Fe on Ga's site with added H near the interface of Al2O3 on GaN(0001), 3.4 Å into the GaN from interface 1, the Ga face, (0001), of GaN against Al2O3
functional: r2SCAN
remark: one site in one model; not checked against measurements
binding energy (positive if bound) relative to interstitial H 5.1 Å into the GaN (Fermi level at mid-gap of GaN): 0.39 eV
binding energy (positive if bound) relative to interstitial H 5.1 Å into the GaN (Fermi level at the CBM of GaN): 1.35 eV